When restructured a-InGaZnO$_4$ with OH groups after adsorption of 0.9 HF molecules per nm² (1.16 nm² cell) is calculated with HSE06//r2SCAN+rVV10 (remark: one patch of a glass that a learned potential made), the vacuum level shift relative to the unmodified surface, referenced to the electrostatic potential deep in the slab is 0.11 eV.